Calculated properties

Task: estimate the DFT (PBEsol) result for F4 Pb1 Sr1 (P4/mmm) (on the lattice of SrCaF4).
Answer: frequency of the lowest Γ-point optical mode (negative values denote imaginary frequencies) 95.67 cm-1

Q: What does MACE-MPA-0 (machine-learned potential) give for NaLaHf2O6 (I-42m)?
A: The frequency of the lowest Γ-point optical mode (negative values denote imaginary frequencies) is -125.2 cm-1.